According to an index that was given by hand, orthorhombic Mg4Se3Te (Pmn21) (gap: HSE06, wavelength: 193, period: 100, width: 30, height: 150) (remark: with an index that was given by hand) has a wire-grid extinction ratio at 193 nm of 34.7 dB, a wire-grid transmittance at 193 nm of 26 %, a film's refractive index n at 193 nm of 2.25 and a film's extinction coefficient k at 193 nm of 1.44.
According to r²SCAN, orthorhombic Al2Ge2NbTi (Amm2) has a formation energy of -0.40 eV per atom.